Simulation summary

orthorhombic WVNb (Imma) by r2SCAN -> unscreened Drude ħω_p 4.31 eV, lowest principal unscreened plasma frequency 4.04 eV, lowest-energy plasmon 10.21 eV, total solar absorptance of an opaque surface 40 %, VLT (10 nm film) 11 %, width of the hyperbolic frequency range 0.00 eV
CoSi64 (R-3m) by r2SCAN -> distance to the convex hull 44 meV per atom, E_coh 4.64 eV/atom, ρ 2.38 g/cm^3
orthorhombic InAuPtPd (Pmmm) by r2SCAN (remark: metallic, and in good metals electrons carry most of the heat) -> electron thermal conductivity ke at 300 K (WF law) 69 W/mK, ratio of bulk to shear moduli (K/G) 2.84, longitudinal sound velocity 4.08 km/s, shear sound velocity 2.00 km/s, average sound velocity 2.24 km/s, TD 262 K, κ_min 0.69 W/mK
tetragonal IrZr4 (I4/m) by r2SCAN -> ε″ (interband, 3 eV) 14, ε″ (interband, 5 eV) 11
monoclinic BaAs3 (C2/m) by r²SCAN+rVV10 -> ratio of bulk to shear moduli (K/G) 1.66, longitudinal sound velocity 3.74 km/s, shear sound velocity 2.16 km/s, average sound velocity 2.40 km/s, TD 237 K, κ_min 0.49 W/mK
tetragonal OsCuSr2O6 (I4/m) by r²SCAN+U -> ρλ along the worst axis 37.0 ×10⁻¹⁶ Ω m², spin polarization of the current 100 %
orthorhombic Pd2Mg3Ba (Cmcm) by r2SCAN -> mean Bader basin volume V_Bader of Ba 31.4 Å³, mean Bader basin volume V_Bader of Mg 10.5 Å³, mean Bader basin volume V_Bader of Pd 38.8 Å³
orthorhombic Cu4Pd4La3 (Immm) by r2SCAN -> La 5d projected DOS at the Fermi level (states/eV per La atom) 0.69, La 4f projected DOS at the Fermi level (states/eV per La atom) 0.064, Pd 4d projected DOS at the Fermi level (states/eV per Pd atom) 0.14, Cu 3d projected DOS at the Fermi level (states/eV per Cu atom) 0.078
Ca8MgAg2 (Immm) by r2SCAN (remark: elastically unstable) -> ρ 2.37 g/cm^3
orthorhombic Rb4H3Cl (Cmmm) by r²SCAN+rVV10 -> distance to the convex hull 15 meV per atom, E_coh 2.22 eV/atom, ρ 2.72 g/cm^3
orthorhombic Pt2Pb4Sb2O13 (Imm2) by r2SCAN -> electron DOS mass mde 0.33 mₑ, effective DOS Nc (T = 300 K) 4.8e+18 per cm³, energy separation to the next conduction band 0.51 eV, effective hole mass 1.1 mₑ, valence-band density-of-states effective mass 1.1 mₑ, NV (300 K) 2.8e+19 per cm³
orthorhombic SnIr6Mg5 (Cmmm) by r2SCAN -> average Bader charge of Mg 1.62 e, average Bader charge of Ir -1.51 e, average Bader charge of Sn 0.93 e